ordered In0.5Ga0.5As (#146), neutral arsenic vacancy (site 1 of 4), 32-atom cell, from the pure elements / DFT-PBEsol (remark: doubtful) / formation energy E_f 2.34 eV